Formula	Space group	System	Method	Remark	Result
bare Co(0001)	-	reaction AcOH → OAc* + H* (by O-H scission; AcOH = acetic acid), 0.84 nm² cell	rev-vdW-DF2//r2SCAN+rVV10	r2SCAN+rVV10 missed its lab check on barriers	barrier height measured from the adsorbed state 0.47 eV; transition-state level, with the zero of energy at the separated reactants -0.25 eV
amorphous SiO2 with 4.1 OH per nm²	-	reaction [C2H2N3]* + Ru(tmm)(CO)3 → [C2H2N3]Ru(tmm)(CO)2* + CO (Ru(tmm)(CO)3 = tricarbonyl(trimethylenemethane)ruthenium) at a full inhibitor layer of 1,2,4-triazole (bound by triazole + OH* → C2H2N3* + H2O; 3.4 per nm²), less one molecule per cell,, 1.45 nm² cell, gas at 10 Pa	transition-state theory on optB88-vdW//r2SCAN+rVV10	not checked against measurements; one patch of a glass that a learned potential made; the slab has a lower form; with estimated vibrations	log10 of the rate coefficient for desorption of the gaseous product in s⁻¹ at 250 °C 12.5
single Al adatom on a free monolayer of MoS2, with one top S in 16 missing	-	no reaction with the surface	rev-vdW-DF2	the same calculation in r2SCAN+rVV10 missed its lab check	binding energy relative to the free atom (positive = bound) 2.58 eV
low-density amorphous InGaZnO4 (5.24 g/cm³)	-	In atom (bonded to 5 O; 3.98 Å from the defect) at an O vacancy (charge +2; the missing O was bonded to 1 Ga and 2 Zn; nearest metals Zn at 1.9 Å, Zn at 2.0 Å, Ga at 2.2 Å, Zn at 3.3 Å and Ga at 3.5 Å)	LAK on r2SCAN geometries	such values missed their lab check, which had only other elements; a learned potential made the glass	¹¹⁵In C_Q -150 MHz
gamma′-Ni3Al	Pm-3m, #221	-	optB88-vdW//rev-vdW-DF2	not checked against measurements	temperature-dependent free energy of formation evaluated at 200 °C in the harmonic approximation -0.432 eV per atom; temperature-dependent free energy of formation evaluated at 300 °C in the harmonic approximation -0.431 eV per atom; temperature-dependent free energy of formation evaluated at 400 °C in the harmonic approximation -0.430 eV per atom
regular O site near the interface between amorphous InGaZnO4 and amorphous HfO2 on top of it	-	5.7 Å into the amorphous HfO2 from interface 1, total charge +1, reaction: O-H → H on another O, sought towards the channel's middle	r2SCAN + harmonic transition-state theory	one path at one site in one model; an end point may not be fully relaxed; only H's modes are counted; no tunnelling; not checked against measurements	KIE (k_H/k_D) of the forward reaction at 125 °C 3.8; KIE (k_H/k_D) of the forward reaction at 400 °C 2.3; H/D KIE for the reverse step at 125 °C 3.8; H/D KIE for the reverse step at 400 °C 2.4
Au(NH3) + Cl channel of gas-phase AuCl(NH3) dissociation	-	-	CCSD(T)//ωB97X-D3(BJ)	not checked against measurements	ΔE_diss(0 K) 4.36 eV
α-PbO2-type SnO2	-	vanishing stress tensor	DFT-PBEsol	the same calculation in r2SCAN+rVV10 missed its lab check; the α-PbO2-type cell's phonons weren't tested	energy difference ΔE relative to the rutile structure 42.0 meV per formula unit
amorphous SiO2 film on amorphous InGaZnO4	-	O atom (bonded to 1 H at 1.00 Å, 1 Si at 1.68 Å and 1 Ga at 2.15 Å; bonded to the added H; 0.6 Å into the amorphous InGaZnO4 from the interface) at interstitial H (charge +1; at the interface) in a stack	HSE06 ΔSCF	atoms' shifts narrowly missed their lab check; one small model of the interface; includes a wider rearrangement of the stack	change in the same atom's O 1s binding energy on introducing the defect 1.39 eV
product complex of the gas-phase protolysis CoCp(CO)2 + HCl → CoCl(CO)2 + CpH	-	2S+1 = 1	r2SCAN-D4//ωB97X-D3(BJ)	not checked against measurements	relative enthalpy ΔH at 298 K (isolated reactants taken as zero) 10.3 kJ mol⁻¹
diamond cubic Si	Fd-3m	Ga on Si's site next to a vacancy of Si, charge 0, spin 1/2, about Cs symmetry, nucleus: Ga with 3 Si at 2.37 to 2.38 Å, part of the defect, 4.06 Å from the atom with the most spin	DFT-HSE06	-	spin density integrated over the atom's Voronoi cell 0.002 electrons; N_d↑ − N_d↓ in the atom's PAW sphere 0.002 electrons
zinc-blende Ge0.5Si0.5	-	gallium replacing germanium (Ga(Ge)), chemical potentials referenced to the elemental phases	r2SCAN with HSE06 band edges	not checked against measurements	formation energy ΔE_f with the Fermi level at the center of the bandgap 0.21 eV; favored charge state for the Fermi level at the gap center -1 e
SiO2 film on the Si(001) substrate	-	Si atom (bonded to 3 O at 1.61 to 1.64 Å and 1 N at 1.71 Å; bonded to the added N; 3.2 Å into the amorphous SiO2 from the interface) at a Si dangling bond (backed by three O) with added NH2 (charge 0; 2.7 Å into the amorphous SiO2 from the interface) in a stack	r2SCAN ΔSCF on HSE06 geometries	atoms' shifts narrowly missed their lab check; one small model of the interface; the frozen core made Si's shifts 12% too large in test molecules; includes this model's interface dipole	Si 2p core-level shift relative to the mean binding energy inside defect-free Si 3.68 eV
IrO2/AlN/IrO2 stack in short circuit ((0001)-oriented wurtzite film, O-terminated (101) electrodes)	-	8 cation planes thick, rutile IrO2 strained to fit the film, single domain, at the interface that the polarization points away from	r2SCAN+rVV10	not checked against measurements; an electrode reconstructed; an interface reacted	areal density of contacts between aluminum in the film and iridium in the electrode 8.0 per nm²; smallest interatomic separation between film-side Al and electrode-side Ir 2.79 Å; mean contact distance between the film's aluminum and the electrode's iridium atoms 2.99 Å
germanium-doped ZrO2 in the polar Pca2_1 phase, Ge on 6.25% of cation sites	-	biaxially strained (0%) (111) film, one Zr30Ge2O64 special quasi-random supercell, monodomain state, direction 1 the long axis and direction 3 the polar axis, with P measured from fluorite	DFT-r2SCAN	not checked against measurements	elastic stiffness constant C44 78 GPa; elastic stiffness constant C55 53 GPa; elastic stiffness constant C66 94 GPa
vacancy-compensated Er-doped Hf0.5Zr0.5O2 (monoclinic, P21/c) with 6.25% Er on cation sites and 1.56% vacancies on O sites	-	in-plane lattice fixed to the polar phase's (001) plane at 0% biaxial strain, most stable orientation of this phase, one Hf15Zr15Er2O63 special quasirandom structure	DFT-r2SCAN	not checked against measurements	orientationally averaged static dielectric constant, clamped cell 18.5; static permittivity normal to the film at fixed strain, with its long axis along the film's normal and its twofold axis in the film's plane 15.9; one third of the trace of the optical dielectric tensor 4.64; smallest principal static relative permittivity, strain-clamped 15.6; middle principal static relative permittivity at fixed strain 19.7; largest eigenvalue of the static dielectric tensor at fixed strain 20.1